Calculated properties

Task: estimate the r²SCAN result for Na4NbAlAs4 (space group I222).
Answer: density 3.41 g/cm³, energy above competing phases 33 meV/atom and cohesive energy 3.21 eV/atom

Task: estimate the r²SCAN result for Ac2AsSe (space group P4/mmm).
Answer: density 7.79 g/cm³, energy above competing phases 12 meV/atom, cohesive energy 5.13 eV/atom and states at Fermi level 0.34 per eV per atom

Task: estimate the r²SCAN result for K3Sr2Ca2Bi3F20 (space group Cmmm).
Answer: density 4.89 g/cm³ and cohesive energy 4.51 eV/atom

Task: estimate the r²SCAN result for Mo2NiB4 (space group Immm).
Answer: density 7.51 g/cm³, energy above competing phases 257 meV/atom, cohesive energy 5.98 eV/atom and states at Fermi level 0.47 per eV per atom

Task: estimate the r²SCAN result for pseudowollastonite-type BaGeO3.
Answer: density 4.68 g/cm³, energy above competing phases -32 meV/atom and cohesive energy 5.39 eV/atom
Measurements on BaGeO3 (hexagonal) find a density of 4.73 g/cm³.

Task: estimate the r²SCAN result for Th2CuAl2Si3 (space group P3m1).
Answer: density 6.72 g/cm³, energy above competing phases 55 meV/atom, cohesive energy 5.13 eV/atom and states at Fermi level 0.28 per eV per atom

Task: estimate the r²SCAN+rVV10 result for PbAc2Sc2S7 (space group Cmc2_1).
Answer: density 5.32 g/cm³ and cohesive energy 5.46 eV/atom

Q: What does r²SCAN give for Hf8Ge4Si6SbTe (space group Amm2)?
A: The density is 9.79 g/cm³, the energy above competing phases is 37 meV/atom, the cohesive energy is 5.63 eV/atom and the states at Fermi level is 0.28 per eV per atom.

Task: estimate the GGA-PBEsol result for Tm4GaTe3 (space group P2/c).
Answer: density 8.86 g/cm³, energy above competing phases 10 meV/atom and states at Fermi level 0.30 per eV per atom

Task: estimate the r²SCAN result for Zr33Pd2Au10C30 (space group P3).
Answer: density 8.67 g/cm³, energy above competing phases 47 meV/atom, cohesive energy 6.97 eV/atom and states at Fermi level 0.36 per eV per atom

Q: What does r²SCAN give for Lu2Si2O7 (space group Fd-3m)?
A: The density is 7.96 g/cm³, the energy above competing phases is 127 meV/atom and the cohesive energy is 6.76 eV/atom.
When Lu2Si2O7 (thortveitite type, monoclinic, C2/m) is measured, the density is 6.23 g/cm³.

Task: estimate the r²SCAN result for byströmite (MgSb2O6).
Answer: density 5.98 g/cm³ and cohesive energy 4.57 eV/atom
As measured, MgSb2O6 (P42/mnm) has a density of 5.99 g/cm³ (byströmite, calculated from X-ray cell).